am-Ga2O3, Ga atom (with a share of the trapped electrons; neighbours O at 1.88, 1.90 and 1.91 Å; nearest metal Ga at 2.49 Å; 3.48 Å from the defect) at interstitial H (charge -1; as a hydroxyl; nearest metals Ga at 2.6 Å, Ga at 2.6 Å, Ga at 2.8 Å, Ga at 2.8 Å and Ga at 2.9 Å) / HSE06 on r2SCAN geometries (remark: such values missed their lab check; a learned potential made the glass; metals trap two of the electrons, and in HSE06 such forms are almost never as stable as charge +1) / ⁷¹Ga C_Q -26.3 MHz / asymmetry parameter of the nuclear quadrupole interaction 0.51
amorphous InGaZnO4 of low density (5.24 g/cm³), Ga atom (bonded to 4 O at 1.83 to 1.90 Å), defect-free, quenched sample 7 / LAK on r2SCAN geometries (remark: such values missed their lab check; a learned potential made the glass) / ⁷¹Ga C_Q -16.0 MHz
a-InGaZnO (In:Ga:Zn = 2:1:1), Ga atom (bonded to 4 O; 2.52 Å from the defect) at an O vacancy holding one H (charge +1; as H on metal; the missing O was bonded to 2 In, 1 Ga and 1 Zn; nearest metals In at 2.1 Å, Zn at 2.2 Å, In at 2.2 Å, Ga at 2.5 Å and Zn at 3.0 Å) / LAK on r2SCAN geometries (remark: such values missed their lab check; a learned potential made the glass) / ⁷¹Ga C_Q 19.6 MHz
amorphous In-Ga mixed oxide with a molar In-to-Ga ratio of 1:2, Ga atom (bonded to 4 O at 1.82 to 1.84 Å), pristine structure from quench run 1 / r²SCAN (remark: such values missed their lab check; a learned potential made the glass) / ⁷¹Ga C_Q -12.7 MHz / asymmetry parameter of the nuclear quadrupole interaction 0.16
amorphous In-Ga mixed oxide with a molar In-to-Ga ratio of 1:5, Ga atom (bonded to 5 O; to 4 O without the defect; 2.56 Å from the defect) at an O vacancy holding one H (charge -1; as H on metal; the missing O was bonded to 3 Ga; nearest metals Ga at 1.9 Å, Ga at 2.0 Å, Ga at 2.6 Å, Ga at 3.2 Å and Ga at 3.4 Å) / r²SCAN (remark: such values missed their lab check; a learned potential made the glass; metals trap two of the electrons, and in HSE06 such forms are almost never as stable as charge +1) / ⁷¹Ga C_Q 11.2 MHz / asymmetry parameter of the nuclear quadrupole interaction 0.31
a-InGaZnO (In:Ga:Zn = 3:1:2), Ga atom (bonded to 4 O at 1.82 to 1.87 Å) (the higher in coupling of 2 such), pristine structure from quench run 1 / HSE06 on r2SCAN geometries (remark: such values missed their lab check; a learned potential made the glass) / ⁷¹Ga C_Q 16.3 MHz
amorphous In-Ga mixed oxide with a molar In-to-Ga ratio of 1:1, Ga atom (bonded to 5 O; 2.52 Å from the defect) at interstitial H (charge +1; as a hydroxyl; nearest metals Ga at 2.4 Å, Ga at 2.5 Å, In at 2.5 Å, In at 2.6 Å and Ga at 3.1 Å) / LAK on r2SCAN geometries (remark: such values missed their lab check; a learned potential made the glass) / ⁷¹Ga C_Q 20.7 MHz
a-InGaZnO (In:Ga:Zn = 1:3:2), Ga atom (bonded to 4 O at 1.82 to 1.88 Å), pristine structure from quench run 5 / LAK on r2SCAN geometries (remark: such values missed their lab check; a learned potential made the glass) / ⁷¹Ga C_Q 7.6 MHz